Calculated properties

We ran ωB97M(2)//PBE0-D3(BJ) on the gas-phase reaction TiMe2 → TiMe + Me and found that its bond dissociation enthalpy at 298 K is 264.2 kJ/mol.